{"compound": "HfO₄Zr", "space_group": "Pc", "system": "vacancy on the Hf sublattice, spin-polarized, total moment 0 μB at charge state 0 and 1 μB at charge state -1", "method": "DD-r2SCAN", "remark": "the same atoms are lower as another defect; a lower electronic state was found; the host also self-traps holes; such values missed their lab check", "vertical photoionization energy for hole emission from charge state 0 [eV]": 5.96}
{"compound": "wurtzite GaN", "space_group": "P63mc", "system": "Mo on Ga's site, charge +1, spin 1, about C3v symmetry, nucleus: Ga with 4 N at 1.93 to 1.98 Å, 3.24 Å from the atom with the most spin, mean of 6 alike", "method": "HSE06", "remark": "the isotropic part lacks core polarization", "isotropic hyperfine parameter a(⁶⁹Ga) [MHz]": 40.9, "Ga-69 dipolar hyperfine constant A_dip (A∥ = A_iso + 2A_dip) [MHz]": 2.46}
{"compound": "3R-InSe", "system": "interstitial Mn atom, chemical potentials referenced to the elemental phases", "method": "HSE06", "remark": "a lower state may be missing; a hybrid suits this metal reservoir poorly; not checked against measurements", "defect formation energy with EF halfway between the VBM and CBM [eV]": -0.30, "favored charge state for the Fermi level at the gap center [e]": 2, "defect formation energy ΔHD,q (q = +2, EF = EV) [eV]": -1.45, "defect formation energy ΔHD,q (q = 0, EF = EV) [eV]": 0.73}
{"compound": "tetragonal rutile O₂Sn", "system": "Tc at the Sn position, spin-polarized, total moment 1 μB at charge state +2 and 2 μB at charge state +1", "method": "DD-r2SCAN + one-dimensional multiphonon theory with HSE06 coupling", "remark": "such values missed their lab check badly, and real capture can be far faster", "hole trapping cross-section at 300 K, direct multiphonon mechanism, trap charge +1 before capture [cm²]": 7.2e-19}
{"compound": "bare AlN(10-10)", "system": "ordered monolayer of the phosphonic acid C10H6F17O3P (R-PO(OH)2 → RPO3H* + H*, R = 1H,1H,2H,2H-perfluorodecyl, H* on a surface anion), 3.24 molecules per nm², 1 per cell", "method": "rev-vdW-DF2", "remark": "this kind of calculation missed its lab check; such changes were mostly too negative; protons moved, so the layer isn't quite the equation's product", "coating-induced work function change Δφ from the vacuum level shift under flat-band conditions [eV]": 2.64}
{"compound": "distorted cubic TaN(100) without adsorbates", "system": "Sn atom (in ClSn; bonded to Cl, and to Ta of the surface) of reacted SnCl4 (split into Cl2Sn (on Ta) and 2 × Cl (on Ta)), adsorbate coverage of 0.65 per nm²", "method": "RPBE ΔSCF on r2SCAN+rVV10 geometries", "remark": "not checked against measurements; the thin slab distorts; the surface is metastable, as it has a lower form; the slab is probably too thin, so it may be 0.4 eV off; other products may be lower", "EB(Sn 3d5/2) + Φ(adsorbate-free surface) − EB(Sn 3d5/2 of Sn bonded to 4 Cl in gas-phase SnCl₄) [eV]": -5.93}
{"compound": "wurtzite ZnO", "space_group": "P63mc", "system": "Cu on Zn's site next to a vacancy of Zn, net spin 3 μB at charge 0 and 2 μB at charge -1", "method": "HISS", "remark": "such values missed their lab check", "vertical emission energy for radiative electron capture at charge state 0 [eV]": 1.11, "vertical electron photoionization energy of the defect in charge state -1 [eV]": 3.11, "Eem for hole capture at q = -1 (vertical, if radiative) [eV]": 0.35, "vertical photoionization energy for hole emission from charge state 0 [eV]": 2.35}
{"compound": "P42/nmc-phase ZrO₂ whose cation sites are 12.5% Al and whose O sites are 3.12% vacant, the vacancies compensating the dopant", "system": "polar-phase (001) in-plane lattice, ε∥ = -2%, this phase in its lowest-energy epitaxial orientation, single quasirandom Zr₂₈Al₄O₆₂ supercell", "method": "r2SCAN+rVV10", "remark": "not checked against measurements; the tetragonal cell is distorted, and is tetragonal only on average", "shortest cell edge in the pseudocubic setting [angstrom]": 4.915, "intermediate pseudo-cubic cell parameter [angstrom]": 5.116, "largest pseudocubic lattice parameter [angstrom]": 5.171}
{"compound": "cubic diamond (C)", "system": "substitutional Be neighboring substitutional Be, charge 0, spin 1, about C3v symmetry, nucleus: Be with 6 C at 1.60 to 2.04 Å and 1 Be at 1.86 Å, part of the defect, 3.12 Å from the atom with the most spin", "method": "PBEsol on HSE06 geometries", "A_iso(⁹Be) [MHz]": 0.66, "axial hyperfine constant (A∥ − a_iso)/2 of the ⁹Be nucleus [MHz]": 0.54, "e²qQ/h (⁹Be) [MHz]": 2.26, "site spin magnetisation (Voronoi-cell integration) [electrons]": 0.054}
{"compound": "HfO₂", "space_group": "Pca2₁", "system": "N at the O position neighboring Ta at the Hf position, q = +1, S = 1/2, 3-fold coordinated O site with a mean Hf–O distance of 2.10 Å, approximate C1 symmetry", "method": "r2SCAN on HSE06 geometries", "remark": "the electron may be partly the host's own", "total hafnium spin population [electrons]": -0.01, "total nitrogen spin population [electrons]": 0.81, "total oxygen spin population [electrons]": 0.22, "total tantalum spin population [electrons]": -0.01}
{"compound": "antipolar Pbca phase of Hf₀.₅Zr₀.₅O₂ with Al and Mo substituted on 12.5% and 6.25% of the cation sites, respectively", "system": "zero external stress, random alloy modelled by one Hf₁₃Zr₁₃Al₄Mo₂O₆₄ SQS", "method": "r²SCAN", "remark": "not checked against measurements", "shortest cell edge in the pseudocubic setting [angstrom]": 4.985, "intermediate pseudo-cubic cell parameter [angstrom]": 5.036, "largest pseudocubic lattice parameter [angstrom]": 5.200}
{"compound": "acetic acid on clean Cu(110)", "system": "0.93 intact molecules per nm²", "method": "r2SCAN+rVV10", "sum of the net atomic Bader charges over the adsorbate [e]": -0.04, "Δφ upon adsorption [eV]": -0.85}
{"compound": "Cl adatom on Al/Co-terminated CoAl(110) with 3.3 CH₃CH(CH₂)CH₃ per nm² preadsorbed", "system": "periodic surface cell of 0.91 square nanometres", "method": "rev-vdW-DF2", "Bader net charge Q_ads [e]": -0.69, "work function shift upon adsorption [eV]": 0.04, "largest harmonic frequency of the adsorbed species [cm^-1]": 214}
{"compound": "gaseous Cr(C2H4)(CO)5", "system": "name: pentacarbonyl(ethylene)chromium", "method": "binary-encounter-Bethe (BEB) theory on G0W0 levels//ωB97X-D3(BJ)", "remark": "not checked against measurements", "Maxwellian EII rate coefficient at kT_e = 2 eV [m³/s]": 7.8e-16, "Maxwellian EII rate coefficient at kT_e = 3 eV [m³/s]": 4.9e-15, "Maxwellian EII rate coefficient at kT_e = 5 eV [m³/s]": 2.9e-14, "Maxwellian EII rate coefficient at kT_e = 10 eV [m³/s]": 1.5e-13}
{"compound": "SiH₃CH₃ adsorbed on Si-terminated PtSi(011) (b < a < c) precovered with 15.8 Si nm⁻²", "system": "periodic surface cell of 1.58 square nanometres", "method": "r2SCAN+rVV10//rev-vdW-DF2", "remark": "the same calculation in rev-vdW-DF2 missed its lab check on clean surfaces; the search may have missed a lower arrangement of the layer", "energy of adsorption (negative = exothermic) [eV]": -0.34, "ΔΔE_ads vs. clean surface (positive = weaker binding) [eV]": -0.01}
{"compound": "amorphous SiO₂ surface bearing 1.4 free OH groups per square nanometer", "system": "etch step (*O)2Si(OH)2 + H2O(g) → (*O)Si(OH)3 + *OH (H2O breaking the Si-O back bond; once the site has reacted with 1 H2O), Si site, reactant r(Si-O) = 1.61, 1.63, 1.63, 1.64 Å, rupture of the 1.61 Å bond, A_cell = 1.45 nm²", "method": "HSE06-D3(BJ)//r2SCAN+rVV10", "remark": "not checked against measurements; one patch of a glass that a learned potential made; one site of one small amorphous model; the surface is metastable, as it has a lower form", "energy change on adsorption of the intact reactant (negative if bound) [eV]": -0.69, "relative energy of the product (separated reactants = 0) [eV]": -0.37, "E(product) − E(separated reactants) at the best site found [eV]": -0.68}
{"compound": "oxygen vacancy with 2 incorporated fluorine atoms near the interface of amorphous HfO₂ on amorphous SiO₂", "system": "within non-crystalline SiO₂, 5.5 Å from interface no. 1", "method": "r²SCAN", "remark": "one site in one model; shallow levels aren't counted", "stable charge state q for any EF in the a-HfO₂ gap [e]": 0.00}
{"compound": "the gas-phase insertion Pt(CH3)3Cp + SiCl2 → Pt(SiCl2CH3)(CH3)2Cp", "method": "PW6B95-D3(BJ)//ωB97X-D3(BJ)", "remark": "the same calculation in ωB97M-V missed its lab check on transition metals' reaction enthalpies", "enthalpy of reaction at 298 K [kJ/mol]": -294.9}
{"compound": "cubic O₃Sc₂", "space_group": "Ia-3", "system": "Ba at the Sc position, at the 8a Wyckoff position with 6 O nearest neighbours, average distance 2.12 Å", "method": "HSE06", "d_min(Ba–O), q = +1 [angstrom]": 2.45, "off-centre displacement of the Ba atom at charge +1 [angstrom]": 0.45, "d_min(Ba–O), q = -1 [angstrom]": 2.44, "off-centre displacement of the Ba atom at charge -1 [angstrom]": 0.46}
{"compound": "anatase O₂Ti", "space_group": "I4₁/amd", "system": "Ni at the Ti position, charge +2, spin 1, about C2 symmetry, nucleus: O with 1 Ni at 1.84 Å and 2 Ti at 2.16 to 2.37 Å, with the most spin, mean of 2 alike", "method": "r2SCAN on HSE06 geometries", "remark": "a lower, rearranged state exists; in a test radical the isotropic part was over 25% off the all-electron value", "isotropic hyperfine parameter a for ¹⁷O [MHz]": -54.5, "¹⁷O anisotropic hfi parameter (A∥ − a)/2 [MHz]": -61.9}
{"compound": "Rh", "space_group": "Fm-3m", "system": "Cl-O pair (Cl on Rh's site and interstitial O), 108-site supercell", "method": "r²SCAN", "Cl–O distance in the lowest-energy configuration found [angstrom]": 2.30}
{"compound": "one copper atom incorporated on the titanium sublattice of TiSi at 0.4 Å below the Si/Ti-terminated (210) face", "system": "cell axes ordered b < c < a", "method": "r2SCAN+rVV10 on rescaled rev-vdW-DF2 geometries", "remark": "the same calculation in rev-vdW-DF2 missed its lab check on pure metals", "E_f(Cu_Ti) with respect to solid Cu and Ti [eV]": 1.51, "seg. energy (ref. like site at depth 5.1 Å, negative favors this site) [eV]": -1.60}
{"compound": "(0001)-oriented LaF₃ surface", "system": "ligand transfer F* + SiFCl3 → Cl* + SiF2Cl2, which hands Cl to a top La atom (originally bonded to 9 F), in-plane supercell area: 1.33 nm2", "method": "ωB97M-V//r2SCAN+rVV10", "remark": "r2SCAN+rVV10 missed its lab check on barriers; a lower path may exist; a more strongly bound state lies off this path; other bonds change too", "overall barrier including desorption (largest rise from any state to a later one) [eV]": 0.47}
{"compound": "outward diffusion of N at the Si-terminated tetragonal WSi2(112) surface", "system": "the most weakly bound atom of an adsorbed layer of 4.8 N atoms/nm² (4 per cell), with the others left on the surface, from its most stable site 2.15 to 4.3 Å deep to that up to 2.15 Å deep", "method": "BEEF-vdW on rescaled rev-vdW-DF2 geometries", "remark": "not checked against measurements", "overall energy barrier without zero-point correction [eV]": 0.60}